Formula & Theory & Remark & Hole barrier from the lower sheet into the upper [eV] \\
\hline
vertical indium monoselenide/tungsten disulfide heterostructure of monolayers & r2SCAN+rVV10 with HSE06 band edges & this method failed a lab check: barrier for holes & 0.580 \\
vertical magnesium chloride/bismuth telluride heterostructure of monolayers & r2SCAN+rVV10 with HSE06 band edges & this method failed a lab check: barrier for holes & 3.58 \\
vertical molybdenum diselenide/Mo$_x$W$_{1-x}$Te$_2$ (x = 0.75) heterostructure of monolayers & r2SCAN+rVV10 with HSE06 band edges & this method failed a lab check: barrier for holes & 0.554 \\
vertical Mo$_x$W$_{1-x}$Se$_2$ (x = 0.75)/ZrSSe heterostructure of monolayers & r2SCAN+rVV10 with HSE06 band edges & this method failed a lab check: barrier for holes & -0.737 \\
vertical hafnium disulfide/MoSTe heterostructure of monolayers & r2SCAN+rVV10 with HSE06 band edges & unreliable, as it has next to no gap; this method failed a lab check: barrier for holes & 1.67 \\
vertical Mo$_x$W$_{1-x}$Se$_2$ (x = 0.5)/molybdenum disulfide heterostructure of monolayers & r2SCAN+rVV10 with HSE06 band edges & this method failed a lab check: barrier for holes & -0.793 \\
vertical tin disulfide/MgPSe$_3$ heterostructure of monolayers & r2SCAN+rVV10 with HSE06 band edges & this method failed a lab check: barrier for holes & 0.775 \\
HfNCl on In2Se3-oct & r2SCAN+rVV10 with HSE06 band edges & this method failed a lab check: barrier for holes & 0.576 \\
GeSe on MoSi2N4 & r2SCAN+rVV10 with HSE06 band edges & this method failed a lab check: barrier for holes & -1.04 \\
vertical yttrium oxybromide/zirconium nitride bromide heterostructure of monolayers & r2SCAN+rVV10 with HSE06 band edges & this method failed a lab check: barrier for holes & 0.991 \\
vertical calcium iodide/gallium germanium telluride heterostructure of monolayers & r2SCAN+rVV10 with HSE06 band edges & this method failed a lab check: barrier for holes & 1.79 \\
CH on SnSe & r2SCAN+rVV10 with HSE06 band edges & this method failed a lab check: barrier for holes & 0.836 \\
vertical SnSb$_2$Te$_4$/hafnium disulfide heterostructure of monolayers & r2SCAN+rVV10 with HSE06 band edges & unreliable, as it has next to no gap; this method failed a lab check: barrier for holes & -1.69 \\
vertical scandium oxybromide/tin disulfide heterostructure of monolayers & r2SCAN+rVV10 with HSE06 band edges & this method failed a lab check: barrier for holes & 0.725 \\
vertical gallium selenide/WTeS heterostructure of monolayers & r2SCAN+rVV10 with HSE06 band edges & this method failed a lab check: barrier for holes & 0.312 \\
vertical WSi$_2$N$_4$/BiBrTe heterostructure of monolayers & r2SCAN+rVV10 with HSE06 band edges & this method failed a lab check: barrier for holes & -0.193 \\
vertical platinum disulfide/tungsten diselenide heterostructure of monolayers & r2SCAN+rVV10 with HSE06 band edges & this method failed a lab check: barrier for holes & 1.62 \\
vertical tin monosulfide/tin disulfide heterostructure of monolayers & r2SCAN+rVV10 with HSE06 band edges & unreliable, as it has next to no gap; this method failed a lab check: barrier for holes & -2.02 \\
vertical MgPSe$_3$/In2Se3-down heterostructure of monolayers & r2SCAN+rVV10 with HSE06 band edges & this method failed a lab check: barrier for holes & 1.10 \\
vertical Mo$_x$W$_{1-x}$Te$_2$ (x = 0.5)/PtSSe heterostructure of monolayers & r2SCAN+rVV10 with HSE06 band edges & this method failed a lab check: barrier for holes & -1.07 \\
vertical WTeS/Mo$_x$W$_{1-x}$S$_2$ (x = 0.5) heterostructure of monolayers & r2SCAN+rVV10 with HSE06 band edges & this method failed a lab check: barrier for holes & -0.0461 \\
vertical Mo$_x$W$_{1-x}$S$_2$ (x = 0.25)/WTeS heterostructure of monolayers & r2SCAN+rVV10 with HSE06 band edges & this method failed a lab check: barrier for holes & -0.0488 \\
vertical platinum dioxide/indium monoselenide heterostructure of monolayers & r2SCAN+rVV10 with HSE06 band edges & this method failed a lab check: barrier for holes & 1.67 \\
vertical yttrium oxybromide/hafnium disulfide heterostructure of monolayers & r2SCAN+rVV10 with HSE06 band edges & this method failed a lab check: barrier for holes & 1.14 \\
vertical CH/PtTeS heterostructure of monolayers & r2SCAN+rVV10 with HSE06 band edges & unreliable, as it has next to no gap; this method failed a lab check: barrier for holes & -0.457 \\
vertical WSeTe/Mo$_x$W$_{1-x}$S$_2$ (x = 0.25) heterostructure of monolayers & r2SCAN+rVV10 with HSE06 band edges & this method failed a lab check: barrier for holes & -1.25 \\
vertical zirconium diselenide/molybdenum diselenide heterostructure of monolayers & r2SCAN+rVV10 with HSE06 band edges & this method failed a lab check: barrier for holes & 0.334 \\
GeI2 on In2Se3-up & r2SCAN+rVV10 with HSE06 band edges & this method failed a lab check: barrier for holes & -0.571 \\
BiOCl on MoTe2 & r2SCAN+rVV10 with HSE06 band edges & this method failed a lab check: barrier for holes & 3.09 \\
vertical calcium iodide/gallium(II) sulfide heterostructure of monolayers & r2SCAN+rVV10 with HSE06 band edges & this method failed a lab check: barrier for holes & 0.264 \\
GaGeTe on ZrNCl & r2SCAN+rVV10 with HSE06 band edges & this method failed a lab check: barrier for holes & -2.13 \\
CH on SnSe2 & r2SCAN+rVV10 with HSE06 band edges & unreliable, as it has next to no gap; this method failed a lab check: barrier for holes & -0.624 \\